| Compound | System | Functional | Remark | Result |
|---|---|---|---|---|
| amorphous In-Zn oxide (In:Zn = 1:1) | O atom (neighbours In at 1.97 Å (which has 5 O), In at 2.08 Å (6 O), In at 2.12 Å (6 O); 3.8 Å from the defect) at an O vacancy (charge +2; the missing O was bonded to 3 In and 1 Zn; nearest metals In at 2.1 Å, Zn at 2.5 Å, In at 2.6 Å, In at 2.6 Å and In at 3.5 Å), 1 eV broadening, energy scale calibrated to ZnO's measured peak | r2SCAN with half a core hole | such values missed their lab check; a learned potential made the glass; includes a lasting rearrangement of the glass | O K-edge absorption threshold (taken at a cross-section of 0.25 Mb) 531.01 eV; spectral centroid E_c of the oxygen K-edge absorption in the range 528 to 548 eV 538.64 eV; O K-edge XANES peak energy (peak 1 of 4) 533.5 eV; E_peak (O K-edge XAS, 2nd of 4 peaks) 538.2 eV; photon energy at the 3rd of 4 O K-edge absorption maxima 540.3 eV; O K-edge XANES peak energy (peak 4 of 4) 543.8 eV |
| low-density non-crystalline InGaZnO4 (mass density 5.24 g/cm³) | O atom (neighbours Ga at 1.86 Å (which has 4 O), Zn at 1.95 Å (4 O), In at 2.11 Å (5 O)), defect-free, quenched sample 1, 1 eV broadening, energy scale calibrated to ZnO's measured peak | r2SCAN with half a core hole | such values missed their lab check; a learned potential made the glass | O K-edge absorption threshold (taken at a cross-section of 0.25 Mb) 531.60 eV; spectral centroid E_c of the oxygen K-edge absorption in the range 528 to 548 eV 538.79 eV; O K-edge XANES peak energy (peak 1 of 3) 536.3 eV; E_peak (O K-edge XAS, 2nd of 3 peaks) 538.2 eV; photon energy at the 3rd of 3 O K-edge absorption maxima 544.5 eV |
| non-crystalline In–Ga–Zn oxide with [In]:[Ga]:[Zn] = 5:1:6 | O atom (neighbours Zn at 1.97 Å (which has 5 O), In at 2.04 Å (6 O), In at 2.15 Å (5 O), Zn at 2.41 Å (5 O)), defect-free, quenched sample 4, 1 eV broadening, energy scale calibrated to ZnO's measured peak | LAK with a full core hole on r2SCAN geometries | such values missed their lab check; a learned potential made the glass | O K-edge absorption threshold (taken at a cross-section of 0.25 Mb) 531.15 eV; spectral centroid E_c of the oxygen K-edge absorption in the range 528 to 548 eV 538.31 eV; O K-edge XANES peak energy (peak 1 of 4) 532.8 eV; E_peak (O K-edge XAS, 2nd of 4 peaks) 535.2 eV; photon energy at the 3rd of 4 O K-edge absorption maxima 541.2 eV; O K-edge XANES peak energy (peak 4 of 4) 544.0 eV |
| non-crystalline In–Ga–Zn oxide with [In]:[Ga]:[Zn] = 2:1:1 | O atom (neighbours Ga at 1.82 Å (which has 4 O), In at 2.23 Å (6 O), In at 2.24 Å (5 O), Zn at 2.44 Å (5 O)), defect-free, quenched sample 2, 1 eV broadening, energy scale calibrated to ZnO's measured peak | r2SCAN with half a core hole | such values missed their lab check; a learned potential made the glass | O K-edge absorption threshold (taken at a cross-section of 0.25 Mb) 531.61 eV; spectral centroid E_c of the oxygen K-edge absorption in the range 528 to 548 eV 538.34 eV; O K-edge XANES peak energy (peak 1 of 2) 534.5 eV; E_peak (O K-edge XAS, 2nd of 2 peaks) 539.7 eV |
| amorphous In-Ga-Zn oxide (In:Ga:Zn = 2:1:2) | O atom (neighbours Ga at 1.86 Å (which has 4 O), Ga at 1.92 Å (5 O), Zn at 1.97 Å (4 O)), defect-free, quenched sample 1, 1 eV broadening, energy scale calibrated to ZnO's measured peak | r2SCAN with half a core hole | such values missed their lab check; a learned potential made the glass | O K-edge absorption threshold (taken at a cross-section of 0.25 Mb) 532.66 eV; spectral centroid E_c of the oxygen K-edge absorption in the range 528 to 548 eV 539.03 eV; energy of the absorption maximum in the single-peaked O K-edge spectrum 536.4 eV |
| amorphous Ga2O3 | O atom (neighbours Ga at 1.83 Å (which has 4 O), Ga at 1.90 Å (5 O), Ga at 1.99 Å (5 O)), defect-free, quenched sample 2, 1 eV broadening, energy scale calibrated to ZnO's measured peak | LAK with a full core hole on r2SCAN geometries | such values missed their lab check; a learned potential made the glass | O K-edge absorption threshold (taken at a cross-section of 0.25 Mb) 532.57 eV; spectral centroid E_c of the oxygen K-edge absorption in the range 528 to 548 eV 538.92 eV; O K-edge XANES peak energy (peak 1 of 2) 534.3 eV; E_peak (O K-edge XAS, 2nd of 2 peaks) 540.1 eV |
| amorphous In-Ga-Zn oxide (In:Ga:Zn = 4:2:3) | O atom (neighbours Ga at 1.89 Å (which has 5 O), Zn at 2.08 Å (5 O), In at 2.10 Å (6 O), In at 2.26 Å (6 O)), defect-free, quenched sample 4, 1 eV broadening, energy scale calibrated to ZnO's measured peak | r2SCAN with a full core hole | such values missed their lab check; a learned potential made the glass | O K-edge absorption threshold (taken at a cross-section of 0.25 Mb) 532.00 eV; spectral centroid E_c of the oxygen K-edge absorption in the range 528 to 548 eV 538.98 eV; O K-edge XANES peak energy (peak 1 of 4) 534.0 eV; E_peak (O K-edge XAS, 2nd of 4 peaks) 537.8 eV; photon energy at the 3rd of 4 O K-edge absorption maxima 539.7 eV; O K-edge XANES peak energy (peak 4 of 4) 546.8 eV |
| amorphous In-Ga-O with In:Ga = 3:1 | O atom (neighbours Ga at 1.89 Å (which has 4 O), In at 2.29 Å (5 O), In at 2.34 Å (5 O), In at 2.36 Å (6 O)), defect-free, quenched sample 2, 1 eV broadening, energy scale calibrated to ZnO's measured peak | LAK with a full core hole on r2SCAN geometries | such values missed their lab check; a learned potential made the glass | O K-edge absorption threshold (taken at a cross-section of 0.25 Mb) 531.70 eV; spectral centroid E_c of the oxygen K-edge absorption in the range 528 to 548 eV 538.02 eV; O K-edge XANES peak energy (peak 1 of 3) 533.4 eV; E_peak (O K-edge XAS, 2nd of 3 peaks) 537.4 eV; photon energy at the 3rd of 3 O K-edge absorption maxima 539.5 eV |
| amorphous In-Zn oxide (In:Zn = 1:3) | O atom (of a hydroxyl; neighbours Zn at 1.97 Å (which has 5 O), In at 2.10 Å (6 O); H at 1.011 Å; 1.01 Å from the defect) at interstitial H (charge +1; as a hydroxyl; nearest metals Zn at 2.3 Å, In at 2.5 Å, Zn at 2.7 Å, Zn at 2.7 Å and Zn at 2.8 Å), 1 eV broadening, energy scale calibrated to ZnO's measured peak | r2SCAN with half a core hole | such values missed their lab check; a learned potential made the glass; includes a lasting rearrangement of the glass | O K-edge absorption threshold (taken at a cross-section of 0.25 Mb) 532.84 eV; spectral centroid E_c of the oxygen K-edge absorption in the range 528 to 548 eV 540.12 eV; O K-edge XANES peak energy (peak 1 of 2) 537.1 eV; E_peak (O K-edge XAS, 2nd of 2 peaks) 540.7 eV |
| non-crystalline In–Ga–Zn oxide with [In]:[Ga]:[Zn] = 1:3:2 | O atom (neighbours Ga at 1.82 Å (which has 4 O), Zn at 1.97 Å (4 O), In at 2.09 Å (5 O)), defect-free, quenched sample 2, 1 eV broadening, energy scale calibrated to ZnO's measured peak | LAK with a full core hole on r2SCAN geometries | such values missed their lab check; a learned potential made the glass | O K-edge absorption threshold (taken at a cross-section of 0.25 Mb) 531.94 eV; spectral centroid E_c of the oxygen K-edge absorption in the range 528 to 548 eV 538.68 eV; O K-edge XANES peak energy (peak 1 of 3) 536.0 eV; E_peak (O K-edge XAS, 2nd of 3 peaks) 538.2 eV; photon energy at the 3rd of 3 O K-edge absorption maxima 545.8 eV |
| non-crystalline In–Ga–Zn oxide with [In]:[Ga]:[Zn] = 3:1:2 | O atom (neighbours In at 2.10 Å (which has 5 O), In at 2.19 Å (5 O), In at 2.20 Å (6 O), In at 2.22 Å (6 O)), defect-free, quenched sample 1, 1 eV broadening, energy scale calibrated to ZnO's measured peak | LAK with a full core hole on r2SCAN geometries | such values missed their lab check; a learned potential made the glass | O K-edge absorption threshold (taken at a cross-section of 0.25 Mb) 531.63 eV; spectral centroid E_c of the oxygen K-edge absorption in the range 528 to 548 eV 538.42 eV; O K-edge XANES peak energy (peak 1 of 3) 533.3 eV; E_peak (O K-edge XAS, 2nd of 3 peaks) 539.1 eV; photon energy at the 3rd of 3 O K-edge absorption maxima 546.9 eV |
| non-crystalline In–Ga–Zn oxide with [In]:[Ga]:[Zn] = 10:1:1 | O atom (neighbours In at 2.06 Å (which has 5 O), In at 2.08 Å (6 O), In at 2.13 Å (5 O)), defect-free, quenched sample 1, 1 eV broadening, energy scale calibrated to ZnO's measured peak | r2SCAN with a full core hole | such values missed their lab check; a learned potential made the glass | O K-edge absorption threshold (taken at a cross-section of 0.25 Mb) 531.47 eV; spectral centroid E_c of the oxygen K-edge absorption in the range 528 to 548 eV 538.61 eV; O K-edge XANES peak energy (peak 1 of 3) 533.3 eV; E_peak (O K-edge XAS, 2nd of 3 peaks) 538.6 eV; photon energy at the 3rd of 3 O K-edge absorption maxima 544.0 eV |
| non-crystalline In–Ga–Zn oxide with [In]:[Ga]:[Zn] = 3:1:1 | O atom (neighbours Ga at 1.89 Å (which has 4 O), Zn at 1.97 Å (3 O), Zn at 2.09 Å (5 O), In at 2.16 Å (5 O); 2.58 Å from the defect) at an O vacancy (charge +2; the missing O was bonded to 2 In and 2 Zn; nearest metals In at 2.2 Å, In at 2.3 Å, Zn at 2.4 Å, Zn at 2.8 Å and Zn at 3.0 Å), 1 eV broadening, energy scale calibrated to ZnO's measured peak | r2SCAN with a full core hole | such values missed their lab check; a learned potential made the glass | O K-edge absorption threshold (taken at a cross-section of 0.25 Mb) 532.55 eV; spectral centroid E_c of the oxygen K-edge absorption in the range 528 to 548 eV 538.52 eV; O K-edge XANES peak energy (peak 1 of 2) 535.0 eV; E_peak (O K-edge XAS, 2nd of 2 peaks) 538.5 eV |
| non-crystalline In–Ga–Zn oxide with [In]:[Ga]:[Zn] = 1:1:4 | O atom (of a hydroxyl; neighbours Zn at 2.16 Å (which has 5 O), In at 2.20 Å (6 O), In at 2.26 Å (6 O); H at 0.977 Å; 0.98 Å from the defect) at interstitial H (charge +1; as a hydroxyl; nearest metals Zn at 2.5 Å, Zn at 2.5 Å, In at 2.6 Å, Zn at 2.7 Å and In at 2.7 Å), 1 eV broadening, energy scale calibrated to ZnO's measured peak | r2SCAN with a full core hole | such values missed their lab check; a learned potential made the glass; includes a lasting rearrangement of the glass | O K-edge absorption threshold (taken at a cross-section of 0.25 Mb) 533.26 eV; spectral centroid E_c of the oxygen K-edge absorption in the range 528 to 548 eV 539.27 eV; O K-edge XANES peak energy (peak 1 of 3) 535.5 eV; E_peak (O K-edge XAS, 2nd of 3 peaks) 539.4 eV; photon energy at the 3rd of 3 O K-edge absorption maxima 545.8 eV |
| amorphous In-Ga-Zn oxide (In:Ga:Zn = 1:3:6) | O atom (neighbours Ga at 1.89 Å (which has 5 O), Zn at 1.99 Å (4 O), In at 2.13 Å (6 O), In at 2.48 Å (6 O)), defect-free, quenched sample 4, 1 eV broadening, energy scale calibrated to ZnO's measured peak | r2SCAN with half a core hole | such values missed their lab check; a learned potential made the glass | O K-edge absorption threshold (taken at a cross-section of 0.25 Mb) 531.66 eV; spectral centroid E_c of the oxygen K-edge absorption in the range 528 to 548 eV 538.92 eV; O K-edge XANES peak energy (peak 1 of 3) 533.9 eV; E_peak (O K-edge XAS, 2nd of 3 peaks) 537.4 eV; photon energy at the 3rd of 3 O K-edge absorption maxima 540.7 eV |
| non-crystalline In–Ga–Zn oxide with [In]:[Ga]:[Zn] = 1:1:2 | mean spectrum of 8 random O atoms, defect-free, quenched sample 3, 1 eV broadening, energy scale calibrated to ZnO's measured peak | LAK with a full core hole on r2SCAN geometries | such values missed their lab check; a learned potential made the glass | O K-edge absorption threshold (taken at a cross-section of 0.25 Mb) 532.03 eV; spectral centroid E_c of the oxygen K-edge absorption in the range 528 to 548 eV 538.44 eV; energy of the absorption maximum in the single-peaked O K-edge spectrum 535.9 eV |
| non-crystalline In–Ga–Zn oxide with [In]:[Ga]:[Zn] = 5:1:3 | O atom (neighbours In at 2.11 Å (which has 5 O), In at 2.15 Å (6 O), In at 2.31 Å (6 O)), defect-free, quenched sample 1, 1 eV broadening, energy scale calibrated to ZnO's measured peak | LAK with a full core hole on r2SCAN geometries | such values missed their lab check; a learned potential made the glass | O K-edge absorption threshold (taken at a cross-section of 0.25 Mb) 531.28 eV; spectral centroid E_c of the oxygen K-edge absorption in the range 528 to 548 eV 537.92 eV; O K-edge XANES peak energy (peak 1 of 2) 532.9 eV; E_peak (O K-edge XAS, 2nd of 2 peaks) 536.0 eV |